DFT results

## AlAu2LaGe (P4/nmm)
r2SCAN meta-GGA results
La 5d PDOS per atom integrated over occupied states: 2.2
La 5d-band center vs. EF (occupied states): -2.51 eV
La 4f PDOS per atom integrated over occupied states: 0.2
La 4f-band center vs. EF (occupied states): -1.96 eV
Au 5d PDOS per atom integrated over occupied states: 9.5
Au 5d-band center vs. EF (occupied states): -5.35 eV

## Cr2Pd9Te (P4/mmm)
r2SCAN meta-GGA results
Cr 3d PDOS per atom integrated over occupied states: 4.8
Cr 3d-band center vs. EF (occupied states): -1.79 eV
Pd 4d PDOS per atom integrated over occupied states: 9.3
Pd 4d-band center vs. EF (occupied states): -2.76 eV
Te 5s PDOS per atom integrated over occupied states: 1.8
Te 5s-band center vs. EF (occupied states): -12.40 eV

## AuCu9Pt2 (P4/mmm)
r2SCAN meta-GGA results
Pt 5d PDOS per atom integrated over occupied states: 9.3
Pt 5d-band center vs. EF (occupied states): -3.19 eV
Cu 3d PDOS per atom integrated over occupied states: 9.8
Cu 3d-band center vs. EF (occupied states): -2.54 eV
Au 5d PDOS per atom integrated over occupied states: 9.7
Au 5d-band center vs. EF (occupied states): -5.15 eV

## SnAlZr4C2 (P-6m2)
r2SCAN meta-GGA results
Zr 4d PDOS per atom integrated over occupied states: 2.9
Zr 4d-band center vs. EF (occupied states): -2.56 eV
Al 3p PDOS per atom integrated over occupied states: 2.2
Al 3p-band center vs. EF (occupied states): -1.94 eV
Sn 5s PDOS per atom integrated over occupied states: 1.4
Sn 5s-band center vs. EF (occupied states): -7.63 eV

## Sr6ScGaB6O18 (R-3)
r2SCAN meta-GGA results
B 2p PDOS per atom integrated over occupied states: 1.0
centre of gravity of the occupied B 2p states with respect to the top of the valence band: -4.06 eV
O 2p PDOS per atom integrated over occupied states: 5.0
centre of gravity of the occupied O 2p states with respect to the top of the valence band: -2.34 eV

## PtLaBa (P-3m1)
r2SCAN+rVV10 results
Pt 5d PDOS per atom integrated over occupied states: 9.0
Pt 5d-band center vs. EF (occupied states): -3.61 eV

## AlV6Sb (Amm2)
r2SCAN meta-GGA results
Sb 5p PDOS per atom integrated over occupied states: 3.7
Sb 5p-band center vs. EF (occupied states): -4.59 eV

## Y4IrGa3 (Pmm2)
r2SCAN meta-GGA results
Ga 4p PDOS per atom integrated over occupied states: 2.4
Ga 4p-band center vs. EF (occupied states): -2.01 eV